bare Mo(110), C atom (in C10H9Ni; bonded to H, 2 C and Ni; one of 4 alike) of reacted NiCp2 (split into C10H9Ni (on Mo) and H (on Mo)), coverage 0.89 per nm²
functional: r2SCAN on r2SCAN+rVV10 geometries
remark: other products may be lower
net Bader charge of the carbon atom in the ground state: -0.11 e
Bader charge of C with the core hole (hole charge included): -1.23 e
adsorbate's uptake of Bader electrons in response to core ionisation (overstates the charge transfer): 0.92
initial-state ΔBE(C 1s) range across like atoms (max − min): 0.20 eV

the reaction CH2C(CH)NH* → CH2C(CH)N* + H* on Al/Cu-terminated θ-CuAl2(101)
functional: harmonic transition-state theory on rev-vdW-DF2
remark: this method missed its lab check on barriers; a pose that displaces a surface atom is lower
log10(k_f/s⁻¹) at 200 °C: 3.7
log10(k_f/s⁻¹) at 300 °C: 5.3
log10(k_f/s⁻¹) at 400 °C: 6.5

Ru on W's site beside an adatom of H in free-standing monolayer 2H-WSe2
functional: rev-vdW-DF2
stable defect charge q (E_F = midgap): 0.00 e

amorphous In-Ga-Zn-O (In:Ga:Zn = 3:1:1), O atom (neighbours In at 2.15 Å (which has 6 O), In at 2.15 Å (5 O), In at 2.21 Å (6 O), In at 2.38 Å (4 O); 3.65 Å from the defect) at an O vacancy holding one H (charge 0; as H on metal; the missing O was bonded to 2 In and 2 Zn; nearest metals Zn at 1.9 Å, In at 2.3 Å, In at 2.3 Å, Zn at 2.5 Å and Zn at 3.1 Å)
functional: HSE06 on r2SCAN geometries
remark: a learned potential made the glass; it may ionize in a larger cell; this form is never the stable one in HSE06
s-projected atomic spin population (PAW sphere): 0.006 electrons
spin-up minus spin-down p occupancy of the atom's PAW sphere: 0.026 electrons

gaseous W(CO)5(PMe3), name: pentacarbonyl(trimethylphosphine)tungsten
functional: ωB97M-V without VV10//ωB97X-D3(BJ)
remark: not checked against measurements
average static electronic dipole polarizability: 28.4 Å3

hydroxylated m-HfO2(-111) (2.3 terminal OH and 2.3 μ-OH per nm²), band of the antisymmetric Mo-O stretch of O bonded to Hf and Mo (2 modes per cell) at the reacting site before the step O-MoO2Cl* + H2O → O-MoO2(OH)* + HCl (earlier: MoO2Cl2 binds at O-H and loses Cl as HCl), supercell cross-section 1.3 nm²
functional: rev-vdW-DF2
average length of the stretching bonds: 1.784 Å

titanium disilicide in #63, diffusion of interstitial cadmium, axes a < c < b
functional: r2SCAN
q_Bader(Cd) at the transition state: -0.66 e
local magnetic moment on Cd in the transition state: 0 Bohr magnetons
saddle-point relaxation volume: 34.0 Å3
d_min(Cd-Si) at the TS: 2.33 Å
d_min(Cd-Ti) at the TS: 2.72 Å

Ge(100)-(2×1) slab with one SH at the same end of every dimer in a row and one H at the opposite end, Si atom (in SiH3; bonded to 3 H, and to S of the surface) of the adsorbed product of the step S-H* + SiH3(NiPr2) → S-SiH3* + HNiPr2, 0.78 nm⁻² coverage
functional: r2SCAN ΔSCF on r2SCAN+rVV10 geometries
remark: its lab check passed, but had no case like this; the product may have lower forms
Si 2p3/2 core-level binding energy (CLBE, from the surface's pre-adsorption vacuum level, aligned to one measured peak): 105.73 eV

Si(100)-(2×1), with one F on each dimer atom, surface Si atom (bonded to 3 Si, and to F of the adsorbate; 2.8 Å below the adsorbate-free surface's top heavy atom) beside reacted ClF3 (split into Cl (on Si) and 3 × F (on Si)), coverage 0.85 per nm²
functional: r2SCAN on r2SCAN+rVV10 geometries
remark: other products may be lower
net Bader charge of the silicon atom in the ground state: 0.67 e
Bader charge of Si with the core hole (hole charge included): -0.38 e

amorphous In-Ga-Zn oxide (In:Ga:Zn = 4:1:1), In atom (bonded to 4 O; to 5 O without the defect; 3.77 Å from the defect) at an O vacancy with one H 3.2 Å away (charge -1; as H on metal; the missing O was bonded to 2 In, 1 Ga and 1 Zn; the metals nearest to the vacant site are Ga at 1.5 Å, In at 1.9 Å, In at 2.1 Å, Ga at 3.7 Å and In at 3.8 Å)
functional: HSE06 on r2SCAN geometries
remark: such values missed their lab check, which had only other elements; a learned potential made the glass; it may ionize in a larger cell; metals trap two of the electrons, and in HSE06 such forms are almost never as stable as charge +1; includes a lasting rearrangement of the glass
¹¹⁵In quadrupolar coupling constant C_Q: -453 MHz

Si3N4 in P31c, α-Si3N4-type structure, in tension along [2-1-10], other stresses relaxed
functional: r2SCAN
E_strain at tensile strain ε = 1%: 1.2 meV/atom
E_strain at tensile strain ε = 2.5%: 7.4 meV/atom
E_strain at tensile strain ε = 5%: 29.0 meV/atom
E_strain at tensile strain ε = 7.5%: 64.1 meV/atom
E_strain at tensile strain ε = 10%: 111.6 meV/atom
E_strain at tensile strain ε = 12.5%: 170.1 meV/atom

wurtzite zinc oxide, In_Zn–Cu_Zn pair, energetically preferred configuration in each charge state
functional: HSEsol
remark: not checked against measurements
minimum principal component of the elastic dipole tensor for q = 0 (positive = expansive): 5.0 eV
intermediate eigenvalue of the elastic dipole tensor in charge state 0 (positive for lattice expansion): 8.0 eV
largest principal value of the elastic dipole tensor in charge state 0 (positive for lattice expansion): 9.5 eV

Ti(NH2)Cl3 + NH3 → Ti(NH2)2Cl2 + HCl protolysis transition state in the gas phase, on the S = 0 spin surface
functional: ωB97X-D3(BJ)
abs(ν_imag): 663 1/cm
sum of Hirshfeld charges on the atoms of the first reactant: -0.12 e

Si0.5Ge0.5(100)-(2×1), with one H on each dimer atom, etch step (*Si)Ge(OH)3 + H2O(g) → *SiH + Ge(OH)4(g) (H2O breaking the last Ge-Si back bond; once the site has reacted with 2 H2O), at the Ge that starts bonded to O at 1.78, O at 1.79, O at 1.80 and Si at 2.39 Å, whose 2.39 Å bond breaks, 1.22 nm² cell
functional: r2SCAN+rVV10
remark: one random arrangement of the alloy
vibrational zero-point correction to ΔE‡ with respect to the pre-reaction adsorption complex: -0.07 eV
ZPE(TS) − ZPE(separated reactants): 0.03 eV
zero-point contribution to the adsorption energy of the reactant: 0.1 eV

cobalt in #194, free-standing (0001) nanofilm (thickness 0.79 nm), slab of 4 atomic layers, ordered F adlayer (9.6 atoms/nm²) on the top surface, 300 K, transport along [1-100]
functional: r2SCAN on rescaled PBEsol geometries
remark: not checked against measurements; a lower magnetic state may have been missed
ballistic Landauer conductance per width: 9.21 G₀/nm
area-normalized ballistic conductance: 0.893 ×10¹⁵ S/m²
conductance per unit cross section relative to bulk in the ballistic limit: 0.868
CRTA conductivity divided by the bulk value at identical τ: 0.927
majority-spin fraction of the ballistic conductance: 52 %
ballistic conductance normalized to the clean-film value in the same crystallographic direction: 0.891

α-aluminum oxide, Hf_Al–Ca_Al pair, q = +1, S = 1/2, approximately C1 symmetry
functional: HSE06
summed spin population Σρ(Al): -0.02 electrons
summed spin population Σρ(Ca): 0.02 electrons
summed spin population Σρ(Hf): 0.00 electrons
summed spin population Σρ(O): 1.00 electrons

2H-MoS2 in P63/mmc, F on S's site next to P on S's site, 2H polytype, at the measured lattice, charge 0, atom: F with 3 Mo at 2.20 to 2.23 Å and 1 S at 2.80 Å, part of the defect
functional: r2SCAN ΔSCF
remark: such values missed their lab check, which had only other elements
F 1s core-level binding energy shift relative to substitutional F on the S site in charge state -1: 2.06 eV
initial-state F 1s binding-energy shift with respect to the F_S defect with charge -1: 1.96 eV
final-state contribution to the F 1s core-level shift relative to F on the S site in charge state -1: 0.10 eV

amorphous InZnO_x (In/Zn = 1/1), O atom (bonded to 2 In and 2 Zn; 3.84 Å from the defect) at interstitial H (charge +1; as a hydroxyl; nearest metals Zn at 2.3 Å, Zn at 2.3 Å, Zn at 2.6 Å, In at 2.6 Å and In at 2.8 Å)
functional: LAK on r2SCAN geometries
remark: such values missed their lab check; a learned potential made the glass
nuclear quadrupole coupling constant C_Q of ¹⁷O: -1.93 MHz

amorphous In-Ga-Zn-O (In:Ga:Zn = 1:4:1), O atom (bonded to 3 Ga; 3.14 Å from the defect) at an O vacancy holding one H (charge -1; as H on metal; the missing O was bonded to 1 In, 1 Ga and 1 Zn; nearest metals Ga at 1.7 Å, In at 2.0 Å, Zn at 2.2 Å, Ga at 3.2 Å and Ga at 3.7 Å)
functional: LAK on r2SCAN geometries
remark: such values missed their lab check; a learned potential made the glass; metals trap two of the electrons, and in HSE06 such forms are almost never as stable as charge +1
nuclear quadrupole coupling constant C_Q of ¹⁷O: 4.10 MHz

amorphous La2Si2O7, reaction La-O + NH3 → La-NH2 + H-O of one molecule with one La-O bond, at one 2.64 Å bond picked as typical, with the attacked La bonded to 8 O, and the leaving O to 1 Si and 3 La at angles of 94°, 98° and 113° to the bond
functional: PBE0-D3(BJ) on r2SCAN+rVV10 geometries
remark: a learned potential made the glass; the attacked bond doesn't fully break
calculated zone-centre energy gap of the cell at the product geometry: 6.15 eV

cobalt disilicide in #225, point defect Cr_Co
functional: r2SCAN
remark: not checked against measurements
heat of solution of chromium (references: bulk Cr and bulk Co): 2.44 eV

transition state in the aqueous cleavage of the Si-Si bond of SiH-Si at a corner of a ten-atom cage cut from silicon and capped with H, as on a (111) face (a cluster model of silicon) by acid hydrolysis with H3O⁺, 3 further explicit waters, etchant at 1 mol/L, direct path with no adduct; at this point: Si-O forms, Si-Si breaks and H transfer
functional: B3LYP-D4/C-PCM
Si–Si_LG distance (LG: leaving group): 3.348 Å
magnitude of the unstable-mode frequency: 735 1/cm
incipient Si–O bond length: 1.822 Å
bond angle between the attacking and departing groups: 172 deg

ZrO2 in P42/nmc, Ce on Zr's site
functional: HSE06
remark: this charge state isn't settled
nearest-neighbour distance d_NN of Ce (neighbour: O), charge +2: 2.17 Å
magnitude of the Ce displacement from its lattice site for defect charge +2: 0.06 Å

clean Rh(111) surface, band of the C-O stretch of CO bonded to Ni and Rh (2 modes per cell) at the reacting site after the step Ni(CO)4 → Ni(CO)3* + CO*, supercell cross-section 1.0 nm²
functional: PBEsol
remark: such values missed their lab check in r2SCAN+rVV10; the product may have lower forms
ω_harm (intensity-weighted mean): 1879 1/cm